Simulation summary

formula & system & method & remark & silicon partial atomic charge (IAO scheme, ground state) [e] \\
\hline
SiO2 on Si(110) & Si atom (bonded to 1 F at 1.60 Å and 3 Si at 2.34 to 2.36 Å; bonded to the added F; 0.8 Å into the Si from the interface) at a Si dangling bond (backed by three Si, a centre of the Pb family) with added F (charge 0; 0.1 Å into the Si from the interface) in a stack & HSE & one small model of the interface & 0.54 \\